Simulation summary

isolated Be⁰–Ga⁰ atom pair, lowest-lying state found, measured from the free-atom dissociation limit; scalar-relativistic LDA (remark: not checked against measurements); interatomic potential at 0.1 Å 8750.6 eV; interatomic potential at 0.125 Å 6086.5 eV; interatomic potential at 0.15 Å 4418.0 eV; interatomic potential at 0.2 Å 2513.9 eV; interatomic potential at 0.25 Å 1545.8 eV; interatomic potential at 0.3 Å 1016.0 eV
H_i defect in amorphous In-Ga-Zn oxide, cation ratio In:Ga:Zn = 1:2:1, N = 171 atoms, sample 8, EF − E_CBM = 0, with respect to ½H2; r2SCAN meta-GGA (remark: a learned potential made the glass; not checked against measurements; includes a lasting rearrangement of the glass); energy of formation at the most favourable site as a hydroxyl group with two neighbouring trapped electrons (charge -1) -0.52 eV
α-cristobalite SiO2(101) with 4.9 single silanols per nm², C atom (in a molecule with no bond to the surface; bonded to H, 2 C and Hf; one of 5 alike) of intact adsorbed HfCp(NMe2)3, coverage 0.61 per nm²; HSE06 ΔSCF on r²SCAN+rVV10 geometries (remark: its lab check passed, but had no case like this); C 1s core ionization energy (relative to the vacuum level of the surface with no adsorbate, calibrated using one experimental peak) 290.40 eV
gas-phase reaction SnCl3(OEt) → SnCl3(OH) + C2H4; r²SCAN-D4//PBE0-D3(BJ) (remark: not checked against measurements); one-step enthalpic barrier at 298 K 221.5 kJ mol⁻¹